Calculated properties

Task: estimate the PBEsol result for La2ScAlO6 [R-3].
Answer: mean electronic relative permittivity 4.994, long-wavelength refractive index (mean over directions) 2.235 and birefringence (extraordinary less ordinary index) -0.070

Task: estimate the PBEsol result for BaSrMoWO8 [I-4m2].
Answer: mean electronic relative permittivity 3.170, long-wavelength refractive index (mean over directions) 1.780 and birefringence (extraordinary less ordinary index) 0.109

Q: What does r²SCAN+D3(BJ) give for ScCuTe2 [P-42_1m] (remark: doubtful)?
A: The mean electronic relative permittivity is 14.07 and the long-wavelength refractive index (mean over directions) is 3.751.

Q: What does AK13 give for BaCu2TiS3Se [P1] (remark: doubtful)?
A: The mean electronic relative permittivity is 6.865 and the long-wavelength refractive index (mean over directions) is 2.620.

Q: What does PBEsol give for MgCd2Se2Te [Imm2] (remark: doubtful)?
A: The mean electronic relative permittivity is 6.917 and the long-wavelength refractive index (mean over directions) is 2.630.

Task: estimate the PBEsol result for Cs2TiI2Br4 [I4/mmm] (remark: doubtful).
Answer: mean electronic relative permittivity 4.770 and long-wavelength refractive index (mean over directions) 2.184

Task: estimate the PBEsol result for MgHgS2 [I-42d] (remark: doubtful).
Answer: mean electronic relative permittivity 6.223, mean lattice thermal conductivity at 300 K 1.551 W/(m K), lattice thermal conductivity across the c axis at 300 K 1.550 W/(m K), lattice thermal conductivity along the c axis at 300 K 1.552 W/(m K), mean lattice thermal conductivity at 300 K with a single isotope of each element 1.571 W/(m K) and long-wavelength refractive index (mean over directions) 2.494

Task: estimate the r²SCAN result for Lu2Ga2SiGe3O14 [C2/m].
Answer: mean electronic relative permittivity 4.154 and long-wavelength refractive index (mean over directions) 2.038

Task: estimate the r²SCAN+D3(BJ)-ATM result for monoclinic AlNbO4 [C2/m] (+1% biaxial strain in the (001) plane).
Answer: mean electronic relative permittivity 3.909 and long-wavelength refractive index (mean over directions) 1.977

Q: What does r²SCAN give for Cd6S2TeSe3 [Cm] (remark: doubtful)?
A: The mean electronic relative permittivity is 6.493 and the long-wavelength refractive index (mean over directions) is 2.548.

Q: What does HLE16 give for LiCaN [P4_2/mmc]?
A: The mean electronic relative permittivity is 4.949, the long-wavelength refractive index (mean over directions) is 2.225 and the birefringence (extraordinary less ordinary index) is 0.159.

Q: What does r²SCAN give for Sr3CaS4 [Cmmm]?
A: The mean electronic relative permittivity is 4.354 and the long-wavelength refractive index (mean over directions) is 2.087.